Calculated properties

Compound; Space group; Case; experimental value; Theory; Remark; Result
monoclinic AgGeSeS₂; C2/m, #12; under biaxial strain of +3% in the (001) plane, other dimensions fixed; -; r2SCAN+D3(BJ); -; "average distance from each atom to its closest neighbor 2.317 Å; shortest Ag nearest-neighbour distance 2.502 Å; longest Ag–neighbour distance in the first coordination sphere 2.604 Å"
monoclinic Au₂SiSe₃; Cc, #9; -; -; RS-DDH; -; calculated E_g^dir 2.041 eV
Cs3RbCu2P2; Pm; -3.6% biaxial strain in the (100) plane; -; r2SCAN+D4; doubtful; "mean electronic dielectric constant ε_∞ 6.187; direction-averaged n(0) 2.487"
rhombohedral AlSc₂Ga₂N₅; R3m, #160; -; -; BEEF-vdW; -; ΔE_f -0.9 eV per atom
monoclinic Zn₃MgHg₂S₆; Cm, #8; +4.5% [001]/[010] shear strain; -; HSE06; -; lowest zone-center optical phonon frequency (negative if imaginary) 26.40 cm-1
TiTaSi; P4/nmm; -; -; LDA; -; ΔE_f -0.5 eV per atom
orthorhombic GaP; Cmc2₁, #36; -; GaP (cubic, F-43m): band gap = 2.26 eV (300 K); HSE06; -; calculated energy band gap 2.2 eV
orthorhombic Zr₄Si₃GeTe₂Se₂; Fmm2, #42; -; -; r2SCAN; -; mean Ge–neighbor distance (8 nearest neighbors) 2.705 Å
monoclinic TiHfSe₂Te₂; Pm, #6; under biaxial strain of +1.5% in the (100) plane, other dimensions fixed; -; r2SCAN+D3(BJ); without LO-TO splitting; highest Γ-point phonon frequency 262 cm-1
TaSi3Ge4; R3m; -; -; optB88-vdW; doubtful: it includes the strain energy of another functional's geometry; ΔE_f 0.3 eV per atom
monoclinic Zn₂CdMgS₄; Cm, #8; biaxial ε_∥ = +0.8%, (001) plane; -; r2SCAN; -; "longest Cd–neighbour distance in the first coordination sphere 2.540 Å; strain perpendicular to the (001) plane -0.892 %"
trigonal Pd₂ZrO₆; P3̄1m, #162; -; -; PBEsol; -; bulk modulus B_0 214 GPa
monoclinic ordered Sn₀.₃₇₅Ge₀.₂₅Si₀.₃₇₅; Cm, #8; -; -; HSEsol; -; calculated energy band gap 0.5 eV
tetragonal AlPt₂Nb; P4/mmm, #123; -; -; r2SCAN+rVV10; -; mean atomic volume 15 Å3/atom
tetragonal NaKSe; P4/nmm, #129; -; -; LDA; -; ΔE_f -1.1 eV per atom
tetragonal Al₅Cu₄Ni; P4/mmm, #123; -; -; PET-OMat-S (machine-learned potential); -; mean atomic volume 13 Å3/atom
rhombohedral MgO; R3m, #160; -; -; PBEsol; -; lowest zone-center optical phonon frequency (negative if imaginary) 143.4 cm-1
NbSi; Pnma; -; -; HSE06; -; density of states N(E) averaged over approximately E_F ± 0.2 eV 0.436 states/eV per atom
TiHfCAs; P63mc; -; -; r2SCAN; -; intrinsic resistivity at 300 K 46 μΩ·cm
Sr4Ti3O10; I4/mmm; +0.5% biaxial strain in the (001) plane; -; r2SCAN+D3(BJ); -; mean atomic volume 13 Å3/atom
orthorhombic Zn₃MgSTe₃; Pmm2, #25; -; -; PBEsol; -; Θ_D (elastic) 228.8 K
cubic AlCo₃; Fm3̄m, #225; -; -; HSE06; doubtful: the run may have ended in a false, metastable or unconverged electronic or spin state; lowest zone-center optical phonon frequency (negative if imaginary) -390.8 cm-1
tetragonal PbSnHgMgP₄; I4̄, #82; -; -; PBEsol; -; "single-crystal elastic constant C44 34.50 GPa; largest normal-mode wavenumber at the simulation cell's Brillouin-zone center 362.3 cm-1; mixing energy relative to MgHgSn₂P₄ and MgHgPb₂P₄ in the I4̄ structure 0.606 meV/atom; Poisson's ratio (Hill) 0.312; polycrystalline longitudinal sound velocity 4.119 km/s; polycrystalline shear wave velocity 2.154 km/s"
TiPt6Pd; P4/mmm; -1% biaxial strain in the (001) plane; -; MACE-MPA-0 (machine-learned potential); -; mean atomic volume 15 Å3/atom